Cd3SSeTe in Cm, #8, (0 1 0) face, 8.8 Å thick film / HSE06 / electron affinity 3.92 eV